DFT results

Task: estimate the transition-state theory on r2SCAN+rVV10 result for the etch step (*O)3Si(SH) + HF(g) → (*O)3SiF + H2S(g) (HF replacing SH) on (101) surface of α-cristobalite SiO2 with a single-silanol density of 4.9 nm⁻² (in-plane cell area of 1.63 nm²) (remark: this method missed its lab check on barriers).
Answer: base-10 logarithm of the reaction rate in s⁻¹ per unoccupied site, starting from the gaseous reactant at 1 Torr and 25 °C -11.5, base-10 logarithm of the reaction rate in s⁻¹ per unoccupied site, starting from the gaseous reactant at 1 Torr and 250 °C -5.4, base-10 logarithm of the reaction rate in s⁻¹ per unoccupied site, starting from the gaseous reactant at 1 Torr and 600 °C -2.0, log base 10 of the per-second reaction rate constant of the adsorbed species at 25 °C -10.5, log base 10 of the per-second reaction rate constant of the adsorbed species at 250 °C -0.7 and log base 10 of the per-second reaction rate constant of the adsorbed species at 600 °C 4.5

Task: estimate the transition-state theory on rev-vdW-DF2//r2SCAN+rVV10 result for the reaction Si2H6(g) → SiH3* + SiH3* (dissociative adsorption) at the two atoms of one dimer (bare Si and bare Si) on H-covered silicon (001) surface with 2×1 periodicity, apart from the reaction site, containing one Ge atom in the nearest like top-layer site not bonded to the reaction site (surface supercell of 2.36 nm²) (remark: r2SCAN+rVV10 missed its lab check on barriers).
Answer: log₁₀ of the rate of crossing the barrier from the gas, per free site, in s⁻¹, at p = 1 Torr and T = 400 °C 1.1, log₁₀ of the rate of crossing the barrier from the gas, per free site, in s⁻¹, at p = 1 Torr and T = 600 °C 1.3, log₁₀ of the rate of crossing the barrier from the gas, per free site, in s⁻¹, at p = 1 Torr and T = 800 °C 1.4, log₁₀ of the rate of crossing the barrier from the gas, per free site, in s⁻¹, at p = 1 Torr and T = 1000 °C 1.6, log10[k(400 °C)/s⁻¹], starting from the adsorbed state 8.8 and log10[k(600 °C)/s⁻¹], starting from the adsorbed state 9.5

Q: What does transition-state theory on RPBE//r2SCAN+rVV10 give for the reaction SiHCl3(g) → SiHCl2* + Cl* (dissociative adsorption) at the two atoms of one dimer (bare Si and bare Si) on Si(001) 2×1 surface, H-terminated away from the reaction site, with one Sb atom immediately beneath the site (surface supercell of 2.36 nm²) (remark: r2SCAN+rVV10 missed its lab check on barriers; a lower path may exist)?
A: The log₁₀ of the rate of crossing the barrier from the gas, per free site, in s⁻¹, at p = 1 Torr and T = 400 °C is -3.7, the log₁₀ of the rate of crossing the barrier from the gas, per free site, in s⁻¹, at p = 1 Torr and T = 600 °C is -2.5, the log₁₀ of the rate of crossing the barrier from the gas, per free site, in s⁻¹, at p = 1 Torr and T = 800 °C is -1.6 and the log₁₀ of the rate of crossing the barrier from the gas, per free site, in s⁻¹, at p = 1 Torr and T = 1000 °C is -1.1.

Q: What does transition-state theory on RPBE//r2SCAN+rVV10 give for the etch step (*N)2(*NH)SiF + HF(g) → (*N)2SiF2···*NH2 (HF adding across the Si-N back bond (to *NH); biaxially strained by +2%) on β-Si3N4(0001) (NH2: 6.0 nm⁻², NH: 6.0 nm⁻²) (in-plane cell area of 1.56 nm²) (remark: r2SCAN+rVV10 missed its lab check on barriers)?
A: The base-10 logarithm of the reaction rate in s⁻¹ per unoccupied site, starting from the gaseous reactant at 1 Torr and 25 °C is -17.5, the base-10 logarithm of the reaction rate in s⁻¹ per unoccupied site, starting from the gaseous reactant at 1 Torr and 250 °C is -9.0, the base-10 logarithm of the reaction rate in s⁻¹ per unoccupied site, starting from the gaseous reactant at 1 Torr and 600 °C is -4.5, the log base 10 of the per-second reaction rate constant of the adsorbed species at 25 °C is -11.9 and the log base 10 of the per-second reaction rate constant of the adsorbed species at 250 °C is -1.9.

Task: estimate the transition-state theory on RPBE//r2SCAN+rVV10 result for the reaction PH3(g) → PH2* + H* (dissociative adsorption) at the two atoms of one dimer (bare Ge and bare Ge) on otherwise H-covered Ge(001) with a (2×1) reconstruction (surface supercell of 2.56 nm²) (remark: r2SCAN+rVV10 missed its lab check on barriers).
Answer: log₁₀ of the rate of crossing the barrier from the gas, per free site, in s⁻¹, at p = 1 Torr and T = 300 °C -1.5, log₁₀ of the rate of crossing the barrier from the gas, per free site, in s⁻¹, at p = 1 Torr and T = 400 °C -1.0, log₁₀ of the rate of crossing the barrier from the gas, per free site, in s⁻¹, at p = 1 Torr and T = 500 °C -0.5, log10[k(300 °C)/s⁻¹], starting from the adsorbed state 5.7, log10[k(400 °C)/s⁻¹], starting from the adsorbed state 6.7 and log10[k(500 °C)/s⁻¹], starting from the adsorbed state 7.4

Q: What does transition-state theory on r2SCAN+rVV10 give for the reaction AsH3(g) → AsH2* + H* (dissociative adsorption) at the two atoms of one dimer (bare Ge and bare Ge) on clean Ge0.875Sn0.125(001)-(2×1) strained to Ge (−1.9%) (surface supercell of 2.56 nm²) (remark: this method missed its lab check on barriers; one random arrangement of the alloy)?
A: The log₁₀ of the rate of crossing the barrier from the gas, per free site, in s⁻¹, at p = 1 Torr and T = 300 °C is 2.7, the log₁₀ of the rate of crossing the barrier from the gas, per free site, in s⁻¹, at p = 1 Torr and T = 400 °C is 2.7, the log₁₀ of the rate of crossing the barrier from the gas, per free site, in s⁻¹, at p = 1 Torr and T = 500 °C is 2.7, the log10[k(300 °C)/s⁻¹], starting from the adsorbed state is 6.7, the log10[k(400 °C)/s⁻¹], starting from the adsorbed state is 7.5 and the log10[k(500 °C)/s⁻¹], starting from the adsorbed state is 8.2.

Task: estimate the transition-state theory on HSE06-D3(BJ)//r2SCAN+rVV10 result for the etch step (*Si)2(*SiH)SiH + HCl(g) → (*Si)2SiHCl + *SiH2 (HCl breaking the Si-Si dimer bond; biaxially strained by -2%) on Si(100)-(2×1), with one H on each dimer atom (1.14 nm² cell) (remark: r2SCAN+rVV10 missed its lab check on barriers).
Answer: base-10 logarithm of the reaction rate in s⁻¹ per unoccupied site, starting from the gaseous reactant at 1 Torr and 25 °C -18.4, base-10 logarithm of the reaction rate in s⁻¹ per unoccupied site, starting from the gaseous reactant at 1 Torr and 250 °C -9.1, base-10 logarithm of the reaction rate in s⁻¹ per unoccupied site, starting from the gaseous reactant at 1 Torr and 600 °C -4.1, log base 10 of the per-second reaction rate constant of the adsorbed species at 25 °C -12.3 and log base 10 of the per-second reaction rate constant of the adsorbed species at 250 °C -2.1

Task: estimate the transition-state theory on ωB97M-V//r2SCAN+rVV10 result for the etch step *HfBr + HBr(g) → *HfBr-Br + H (on 1 O) (HBr splitting its H-Br bond; once the site has reacted with 1 HBr) on bare a-HfO2 slab (cell area 1.19 nm²) (remark: not checked against measurements; a barrierless path may exist; a lower path may exist; one patch of a glass that a learned potential made).
Answer: log10 of the rate per vacant site in s⁻¹ for barrier crossing from the gas phase, 1 Torr and 250 °C -0.6, log10 of the rate per vacant site in s⁻¹ for barrier crossing from the gas phase, 1 Torr and 600 °C 0.3, log10 of the kinetic constant in s⁻¹ for the adsorbed molecule passing over the barrier at 25 °C -2.9, log10 of the kinetic constant in s⁻¹ for the adsorbed molecule passing over the barrier at 250 °C 3.3 and log10 of the kinetic constant in s⁻¹ for the adsorbed molecule passing over the barrier at 600 °C 6.6

Task: estimate the transition-state theory on r2SCAN+rVV10 result for the reaction O-HfCl3* + H2O → O-HfCl2(OH)* + HCl (co-reactant's ligand exchange; following O-H* + HfCl4 → O-HfCl3* + HCl; the grafted Hf is bonded to one O and two OH of the surface) on hydroxylated (0001) surface of α-Al2O3 with a bridging OH density of 15.3 nm⁻² (surface supercell of 1.37 nm²) (remark: this method missed its lab check on barriers; the products lie above the transition state).
Answer: log₁₀ of the rate of crossing the barrier from the gas, per free site, in s⁻¹, at p = 1 Torr and T = 100 °C 4.1, log₁₀ of the rate of crossing the barrier from the gas, per free site, in s⁻¹, at p = 1 Torr and T = 200 °C 3.9, log₁₀ of the rate of crossing the barrier from the gas, per free site, in s⁻¹, at p = 1 Torr and T = 300 °C 3.8, log₁₀ of the rate of crossing the barrier from the gas, per free site, in s⁻¹, at p = 1 Torr and T = 400 °C 3.8, log10[k(100 °C)/s⁻¹], starting from the adsorbed state 4.8 and log10[k(200 °C)/s⁻¹], starting from the adsorbed state 6.7

Task: estimate the transition-state theory on r2SCAN+rVV10 result for the reaction SiH2Cl2(g) → SiH2Cl* + Cl* (dissociative adsorption; SiH2Cl goes to the Ge atom and Cl to the Si atom) at the two atoms of one dimer (bare Si and bare Ge) on otherwise H-covered Si0.75Ge0.25(001)-2×1, strained to the lattice of Si (−1.0%) (2.36 nm² cell) (remark: this method missed its lab check on barriers; a barrierless path may exist; one random arrangement of the alloy).
Answer: log₁₀ of the rate of crossing the barrier from the gas, per free site, in s⁻¹, at p = 1 Torr and T = 400 °C 2.5, log₁₀ of the rate of crossing the barrier from the gas, per free site, in s⁻¹, at p = 1 Torr and T = 600 °C 2.3, log₁₀ of the rate of crossing the barrier from the gas, per free site, in s⁻¹, at p = 1 Torr and T = 800 °C 2.1, log₁₀ of the rate of crossing the barrier from the gas, per free site, in s⁻¹, at p = 1 Torr and T = 1000 °C 2.1, log10[k(400 °C)/s⁻¹], starting from the adsorbed state 10.8 and log10[k(600 °C)/s⁻¹], starting from the adsorbed state 11.0

Task: estimate the transition-state theory on HSE06-D3(BJ)//r2SCAN+rVV10 result for the reaction Si2H6(g) + H* → SiH3* + SiH4(g) (exchange with a surface group; the molecule's Si atom gives one of its own H atoms to the leaving group, and takes the surface's) at a surface Si atom on Si(001)-(2×1)-H surface, one C atom located just below the surface reaction site (surface supercell of 2.36 nm²) (remark: not checked against measurements).
Answer: log₁₀ of the rate of crossing the barrier from the gas, per free site, in s⁻¹, at p = 1 Torr and T = 400 °C -8.6, log₁₀ of the rate of crossing the barrier from the gas, per free site, in s⁻¹, at p = 1 Torr and T = 600 °C -6.0, log₁₀ of the rate of crossing the barrier from the gas, per free site, in s⁻¹, at p = 1 Torr and T = 800 °C -4.3, log₁₀ of the rate of crossing the barrier from the gas, per free site, in s⁻¹, at p = 1 Torr and T = 1000 °C -3.1, log10[k(400 °C)/s⁻¹], starting from the adsorbed state -1.6 and log10[k(600 °C)/s⁻¹], starting from the adsorbed state 1.6

Task: estimate the transition-state theory on rev-vdW-DF2//r2SCAN+rVV10 result for the reaction H2(g) + CH3* → H* + CH4(g) (exchange with a surface group; the molecule's H atom bonds to the surface group's C atom, and the rest of the molecule stays on the surface) at a surface Ga atom on otherwise clean GaP(001) with the (2×4) mixed-dimer reconstruction (H on an adjacent P, 2.36 nm² surface cell) (remark: not checked against measurements).
Answer: log₁₀ of the rate of crossing the barrier from the gas, per free site, in s⁻¹, at p = 1 Torr and T = 400 °C -9.0, log₁₀ of the rate of crossing the barrier from the gas, per free site, in s⁻¹, at p = 1 Torr and T = 550 °C -6.7 and log₁₀ of the rate of crossing the barrier from the gas, per free site, in s⁻¹, at p = 1 Torr and T = 700 °C -5.0

Q: What does transition-state theory on r2SCAN+rVV10 give for the reaction NH3(g) + CH3* → NH2* + CH4(g) (exchange with a surface group; the molecule's H atom bonds to the surface group's C atom, and the rest of the molecule stays on the surface) at a surface Ga atom on H-terminated In0.25Ga0.75N(0001) apart from the reaction site (H adatoms at 0.75 per surface atom, one of them on an adjacent Ga, 1.11 nm² cell) (remark: not checked against measurements; one random arrangement of the alloy)?
A: The log₁₀ of the rate of crossing the barrier from the gas, per free site, in s⁻¹, at p = 1 Torr and T = 700 °C is 3.6, the log₁₀ of the rate of crossing the barrier from the gas, per free site, in s⁻¹, at p = 1 Torr and T = 900 °C is 3.4, the log₁₀ of the rate of crossing the barrier from the gas, per free site, in s⁻¹, at p = 1 Torr and T = 1100 °C is 3.3, the log10[k(700 °C)/s⁻¹], starting from the adsorbed state is 5.8, the log10[k(900 °C)/s⁻¹], starting from the adsorbed state is 7.0 and the log10[k(1100 °C)/s⁻¹], starting from the adsorbed state is 7.8.